Calculated properties

| compound | space group | case | functional | remark | result |
|---|---|---|---|---|---|
| sinoite (disilicon dinitride oxide) | - | v_O defect, net magnetization 0 μB (q = 0), 1 μB (q = -1) | HSE06 | such barriers missed their lab check, and real ones can be far lower | Eb,n (classical, CC diagram, q = 0 before capture) 0.00 eV; Marcus barrier for electron capture in charge state 0 0.00 eV |
| 4H-SiC | P63mc | Li on Si's site, 4H polytype, quasi-cubic (k) Si site, neutral, 3 unpaired electrons, 1e20 defects/cm³, averaged over directions | r²SCAN + T-matrix and Boltzmann transport | this method missed its lab check; leaves out scattering by the defect's spin or reorientation; the change in the bonds probably reaches beyond the atoms calculated | lattice thermal conductivity κL at 300 K for a boundary mean free path of 20 nm 23.3 W/(m·K); lattice thermal conductivity κL at 300 K for a boundary mean free path of 100 nm 47.9 W/(m·K); lattice thermal conductivity κL at 300 K for a boundary mean free path of 1000 nm 89.6 W/(m·K) |
| clean Cu(111) | - | C atom (bonded to 2 F and C, and to Cu of the surface; one of 2 alike) of intact adsorbed hexafluorobutadiene, surface coverage 1.14 nm⁻² | RPBE ΔSCF on r²SCAN+rVV10 geometries | its lab check passed, but had no case like this | C 1s XPS peak position on a Fermi-referenced binding-energy scale calibrated with one measured line 287.44 eV |
| surface reaction CCF_ads → CF_ads + C_ads over Ir(111) | - | - | optB88-vdW//rev-vdW-DF2 | not checked against measurements | reaction energy at infinite separation of the adsorbed species -1.00 eV |
| amorphous SiO2 of ordinary density, built by bond switching | - | one NH3 molecule, at one cell's bottleneck, in a ring of 8 Si and 8 O atoms, centred 1.9 Å from the nearest atom of the undisturbed glass, closest contact N to Si 2.04 Å, at the transition state | r²SCAN+rVV10 | the glass is a bond-switching model | overall charge on the molecule by Bader partitioning 0.06 e; r_max (longest bond in the molecule) 1.024 angstrom; displacement of the most displaced atom of the amorphous host 0.62 angstrom; host strain energy 2.13 eV |
| interstitial O in amorphous In2O3 | - | at a site where it rests at charge 0 as a peroxide ion, with O bonded to In at 2.24 Å, In at 2.37 Å, In at 2.47 Å, and O bonded to In at 2.28 Å, In at 2.29 Å, In at 2.31 Å | HSE06 | a learned potential made the glass; not checked against measurements, and a related check on crystals missed; one site in one model | transition level ε(0/−2) measured from the VBM 1.72 eV |
| gas-phase reaction SnH3(NMe2) → SnH2 + HNMe2 | - | - | transition-state theory on r²SCAN-D4//PBE0-D3(BJ) | not checked against measurements | log10 of the first-order rate coefficient at the high-pressure limit, in s⁻¹, at 200 °C -4.8; log10 of the first-order rate coefficient at the high-pressure limit, in s⁻¹, at 300 °C -1.6; log10 of the first-order rate coefficient at the high-pressure limit, in s⁻¹, at 400 °C 0.6 |
| gaseous Ta(CF3)F4 | - | name: tetrafluoro(trifluoromethyl)tantalum | binary-encounter-Bethe (BEB) theory on Hartree-Fock orbitals with an ωB97M-V threshold | not checked against measurements; Hartree-Fock's electronic state may differ from DFT's | peak total electron-impact ionisation cross-section 10.7 Å²; peak position of the electron-impact ionization cross section 126 eV |
| monoclinic HfO2 | P21/c | F on O's site next to a vacancy of O, in its lowest form at each charge | r²SCAN | its two charges lie on unlike sites or axes; not checked against measurements | transition level ε(+1/0) measured from the VBM 4.16 eV; pressure derivative of the (+1/0) level position above the valence-band maximum 8 meV/GPa; ∂(E_CBM − ε(+1/0))/∂P -3 meV/GPa |
| Al₃Li | Pm-3m | off-center Cl on the Li site | r²SCAN | - | relaxation volume V_rel calculated with a supercell of 216 lattice sites 16.4 Å^3; minimum interatomic distance between the defect atom and Al 2.35 angstrom; Cl defect-atom offset from the site center, Δr 1.06 angstrom; QTAIM charge of the Cl defect atom -1.21 e |
| Mo(110) with half a monolayer of O adsorbed at three-fold hollows in a (2×1) pattern | - | C atom (bonded to 2 C, and to 3 Mo of the surface; one of 2 alike) of intact adsorbed 3-hexyne, surface coverage 0.89 nm⁻² | r²SCAN ΔSCF on r²SCAN+rVV10 geometries | not checked against measurements; a bond of the surface opens | core-level C 1s binding-energy shift (relative to C bonded to 2 C in gaseous hexyne, after adding the adsorbate-free surface's work function) -1.14 eV; initial-state part of the C 1s shift (relative to C bonded to 2 C in gaseous hexyne, after adding the adsorbate-free surface's work function) 2.33 eV; final-state (screening) part of the C 1s shift (relative to C bonded to 2 C in gaseous hexyne, after adding the adsorbate-free surface's work function) -3.47 eV |
| underdense amorphous InGaZnO₄ of density 4.75 g/cm³ | - | O atom (neighbours Ga at 1.86 Å (which has 4 O), In at 2.15 Å (5 O), In at 2.30 Å (5 O), In at 2.30 Å (4 O); 3.57 Å from the defect) at an O vacancy holding one H (charge 0; as H on metal; the missing O was bonded to 1 In, 1 Ga and 1 Zn; nearest metals Zn at 1.7 Å, Ga at 1.9 Å, In at 2.8 Å, Ga at 3.2 Å and Zn at 3.7 Å) | LAK on r²SCAN geometries | a learned potential made the glass; it may ionize in a larger cell; this form is never the stable one in HSE06 | spin-up minus spin-down s-electron count in the atomic PAW sphere 0.008 electrons; atomic p spin population (PAW sphere) 0.037 electrons |
| a 3-atom Re cluster on bare α-Al2O3(0001) | - | lowest form found, unreacted with the surface | rev-vdW-DF2 | the same calculation in r2SCAN+rVV10 missed its lab check | cluster binding energy per atom vs. separated adatoms on the surface (positive = bound) 3.03 eV; ΔE for detaching one adatom to infinite separation on the surface 4.06 eV; E_f/atom, referenced to the bulk metal 3.74 eV; binding energy per atom relative to free atoms (positive = bound) 4.34 eV |
| oxygen substituting for nitrogen at the 180-degree domain wall on (21-30) in wurtzite AlN | - | IDB* with kinks every 2½ cells, wall stepping by motion of these kinks, -2% biaxial strain perpendicular to the polar axis, charge state +1, one defect per 81 Å² of wall area | HSE06 on r²SCAN+rVV10 geometries | not checked against measurements | Eb of the pristine domain wall (same wall area) 1.235 eV |
| the reaction CH2CH* → CH2* + CH* on Si-terminated ZrSi2(021) (axes c < a < b) | - | - | harmonic transition-state theory on optB88-vdW//rev-vdW-DF2 | the same calculation in rev-vdW-DF2 missed its lab check on barriers | log10(kf/s⁻¹) at 200 °C 3.5; log10(kf/s⁻¹) at 300 °C 5.2; log10(kf/s⁻¹) at 400 °C 6.3; log10 of the site-normalized backward rate constant in s⁻¹ at unit coverages, 300 °C 3.1 |
| amorphous Ga₂O₃ (a-Ga₂O₃) | - | O atom (bonded to 3 Ga at 1.83 to 1.88 Å), defect-free, melt-quenched sample 4 | LAK on r²SCAN geometries | such values missed their lab check; a learned potential made the glass | electric quadrupole coupling constant C_Q of the O-17 nucleus 5.88 MHz |
| Al₅Mo | R-3c | random distribution of aluminum vacancies, 8% of Al sites, equivalent to 6.2 per 100 total lattice sites | r²SCAN on PBEsol geometries | many defects may have changed form on relaxing | density of states at the Fermi level 0.32 states/(eV atom) |
| β-trisilicon tetranitride | - | (C_Si + v_N) complex, charge +3, on the N site with 3 Si at 1.73 Å, atom: C with 3 N at 1.38 to 1.40 Å, part of the defect | r²SCAN ΔSCF | such values missed their lab check; less sure, as charge may have moved towards the hole | C 1s core-level shift with respect to C_Si in the 0 charge state 0.82 eV; core-hole screening contribution to the C 1s binding-energy shift with respect to substitutional C_Si with charge 0 -0.13 eV |
| thermal ALD of TiSi2 on Si-terminated C54-TiSi2(111) from Ti(N(CH3)2)2Cl2, then SiH3N(CH3)2 | - | doses: 10 Pa for 2 s then 100 Pa for 10 s, with 5 s purges | a mean-field microkinetic model on rev-vdW-DF2 (worse than guessing on published processes) | this model missed its lab check; growth from the precursor alone may be false; the model has no sink for the precursor's carbon, so any that stays limits growth; saturation is unsure, as dense layers rebuild the surface; no growth of TiSi2, with solid SiC favoured; that may be false, as this functional puts deposition too far uphill; the precursor alone deposits more if its residues can form a compound | net growth per cycle of silicon at a deposition temperature of 300 °C 0.00 atoms/nm²; net growth per cycle of titanium at a deposition temperature of 300 °C 0.00 atoms/nm²; net growth per cycle of silicon at a deposition temperature of 400 °C 0.017 atoms/nm²; net growth per cycle of titanium at a deposition temperature of 400 °C 0.0086 atoms/nm² |
| atomic Cl adsorbed on bare NiSi(010), in the setting Pnma, whose b is the shortest axis | - | coverage of 0.89 nm⁻² | RPA@PBEsol//r²SCAN+rVV10 | not checked against measurements; the thin slab distorts; the surface is metastable, as it has a lower form | adsorption energy, defined as E(adsorbate/surface) − E(surface) − E(free adsorbate) -3.37 eV |
| dissociation step *Pt(CH₂)(CH₃) → *Pt(CH₃) + *CH₂ on the (111) facet of Pt | - | - | optB88-vdW//rev-vdW-DF2 | this method puts whole depositions too far uphill | reaction energy at infinite separation of the adsorbed species 0.41 eV |
| amorphous Ga-Zn oxide (Ga:Zn = 5:1) | - | Ga atom (neighbours O at 1.80, 1.83 and 1.84 Å; nearest metal Ga at 2.51 Å; 4.83 Å from the defect) with the most spin in its sphere at an O vacancy holding one H (charge 0; as H on metal; the missing O was bonded to 3 Ga; nearest metals Ga at 1.7 Å, Ga at 1.8 Å, Ga at 2.4 Å, Ga at 3.4 Å and Ga at 3.7 Å) | LAK on r²SCAN geometries | a learned potential made the glass; this form is never the stable one in HSE06 | spin-up minus spin-down s-electron count in the atomic PAW sphere 0.064 electrons; atomic p spin population (PAW sphere) 0.116 electrons; d spin density integrated over the atom's PAW sphere 0.017 electrons |
| LiMgAuSn | F-43m | r2SCAN structure | HSE06 + Boltzmann transport with a constant relaxation time | the same calculation in r2SCAN missed its lab check on Hall coefficients for a constant mean free path; the lattice has imaginary phonons at 295 K in one or more functionals | weak-field ordinary Hall coefficient at 295 K 10.9 ×10⁻¹⁰ m³/C |
| CH₃NH* dissociation to CH₃N* + H* on Si-terminated PtSi(011) (cell axes ordered b < a < c) | - | - | optB88-vdW//rev-vdW-DF2 | not checked against measurements; the surface itself rearranges | reaction energy at infinite separation of the adsorbed species 0.61 eV |
| SiGe:N (F-43m, N_N = 2.2×10²⁰ cm⁻³, 0.926% of Si sites) | - | non-SOC calculation, ordered alloy host at its undoped r2SCAN lattice constants, periodic neutral impurity array | TASK on r²SCAN geometries | not checked against measurements; other states lie between the host-like edges | theoretical change in the gap between the host-like VBM and CBM on doping 0.030 eV |
| diamond cubic Si | Fd-3m | Tc on Si's site, charge +1, spin 1, about Td symmetry, nucleus: Si with 3 Si at 2.36 Å and 1 Tc at 2.42 Å, 2.42 Å from the atom with the most spin, mean of 4 alike | r²SCAN on HSE06 geometries | not fully relaxed | Voronoi spin population of the atom -0.015 electrons |
| Nb(110) slab with a single In-for-Nb substitution at 4.6 Å depth | - | - | RPBE on rescaled rev-vdW-DF2 geometries | the same calculation in rev-vdW-DF2 missed its lab check on pure metals | ΔE for host + InH₃(g) → host with In in place of one Nb + 3/2 H₂(g) + Nb(s) -1.77 eV |
| clean W(110) | - | surface W atom (bonded to 10 W, and to 2 Cl of the adsorbate; 0.1 Å above the adsorbate-free surface's top heavy atom) beside the adsorbed product of the step MoCl3* → MoCl2* + Cl* (earlier: MoCl5 dissociates at its bond to Cl, then the fragment gives Cl to the face), surface coverage 0.88 nm⁻² | PBEsol ΔSCF on r²SCAN+rVV10 geometries | its lab check passed, but had no case like this; one Cl had left the Mo atom beforehand, which the equation doesn't show; the product may have lower forms | W 4f7/2 XPS peak position on a Fermi-referenced binding-energy scale calibrated with one measured line 31.47 eV; W 4f7/2 binding energy shift relative to the substrate peak 0.08 eV |
| Al₇BN₈ | Cm | Si_Al defect, at the 4b lattice site of an ordered alloy, with 4 nitrogen neighbours averaging 1.88 Å from the site, grown to favour this defect most, with silicon at a chemical potential of 0 eV and aluminum at -1.02 eV, taking the pure elements as zero | r²SCAN with HSE06 band edges | a lower state may be missing; the host itself is unstable; the chemical potentials are unsure; not checked against measurements | formation energy at the VBM for charge state +1 -3.51 eV; energy of defect formation with the Fermi level at the gap centre -0.97 eV |
| bare MgO(100) | - | surface Mg atom (bonded to 5 O, and to Br of the adsorbate; 0.1 Å above the adsorbate-free surface's top heavy atom) beside reacted HBr (split into Br (on Mg) and H (on O)), coverage 0.71 per nm² | r²SCAN ΔSCF on r²SCAN+rVV10 geometries | its lab check passed, but had no case like this; its calibration, in a metal, may not carry over; other products may be lower | EB(Mg 2p3/2) (adsorbate-free surface E_vac = 0, calibrated to one experimental line) 53.85 eV |
| wurtzite AlN with Gd on 16.7% of the cation sites | - | (0001) film at -3% biaxial strain, one quasi-random Al40Gd8N48 cell | r²SCAN | not checked against measurements | c-axis longitudinal speed of sound under open-circuit conditions 8.83 km s⁻¹ |
| surface step CHCCHCHCHCHO* + O* → CHCCHCCHCHO* + OH* on the (0001) face of ruthenium | - | - | harmonic transition-state theory on r²SCAN+rVV10//rev-vdW-DF2 | the same calculation in rev-vdW-DF2 missed its lab check on barriers | log10 of the forward rate constant in site⁻¹ s⁻¹ at 200 °C and unit coverages -2.9; log10 of the forward rate constant in site⁻¹ s⁻¹ at 300 °C and unit coverages -0.1; log10 of the forward rate constant in site⁻¹ s⁻¹ at 400 °C and unit coverages 1.9; log10 of the site-normalized backward rate constant in s⁻¹ at unit coverages, 300 °C 2.7 |